Computed values

A self-trapped hole in BaAl2Ge2O8 (C2/c) was studied in DFT (r2SCAN), where its energy gain of the trapped state over the delocalized state equals 0.93 eV, its Et − Ev equals 2.35 eV, its lattice distortion energy equals 1.42 eV and its hopping barrier equals 0.29 eV.
The Al_Be defect in chalcopyrite BeSiP2 (under the most favorable growth conditions for the defect) was studied in r²SCAN with HSE06 band edges, where its charge-state +1 formation energy (EF at the VB maximum) equals -0.87 eV and its charge-state 0 formation energy (EF at the VB maximum) equals 0.95 eV.
O on F's site in PdF4 (Fdd2) (site 16b at 0.11 0.09 0.26) was studied in r²SCAN with HSE06 band edges, where its donor level (+1/0) above Ev equals 0.53 eV, its donor level (+1/0) below Ec equals 2.44 eV, its acceptor level (0/−1) above Ev equals 2.59 eV and its acceptor level (0/−1) below Ec equals 0.39 eV.
Within r²SCAN with HSE06 band edges, the Pb_Si defect in low quartz (silicon dioxide) is found to have an unpaired electron count at charge +1 of 1, an unpaired electron count at charge 0 of 0.00, an unpaired electron count at charge -1 of 1 and an unpaired electron count at charge -2 of 0.00.
Within r²SCAN with HSE06 band edges, the Cl_O defect in rhombohedral Bi3ScO6 (R-3) (frac. coords [0.05, 0.2, 0.39], Wyckoff symbol 18f) is found to have a transition level (+1/−1) above Ev of 2.56 eV and a transition level (+1/−1) below Ec of 0.90 eV.
The Ga_Hf–Si_Hf center in monoclinic hafnium zirconate (Pc) (ordered alloy structure) was studied in PBE0 (remark: the host may rearrange around Ga_Hf–Si_Hf(+1)), where its donor level (+1/0) above Ev equals 0.98 eV.
Within hybrid DFT (HSE06), the Ge_La–H_i center in hexagonal lanthanum(III) oxide (remark: the host may rearrange around Ge_La–H_i(0); the host may rearrange around Ge_La–H_i(-2)) is found to have a transition level (0/−2) above Ev of 3.76 eV and a transition level (0/−2) below Ec of 1.55 eV.
Within DFT (r2SCAN), the (10-11) surface of rhombohedral Ti3Ru4Zn (R-3m) (terminated by Ru over Ti, Ru, Ti, Ru and Ti) is found to have an E_vac − EF of 3.93 eV.